* Ga2AlInP3Sb (Pm): DFT (PBEsol) incompressibility 70 GPa
* ZnCuRhY3Mg3 (P3), Rh_Mg^0, 27-atom host supercell: r2SCAN meta-GGA average DOS within approximately ±0.4 eV of the Fermi level 0.707 states/eV per atom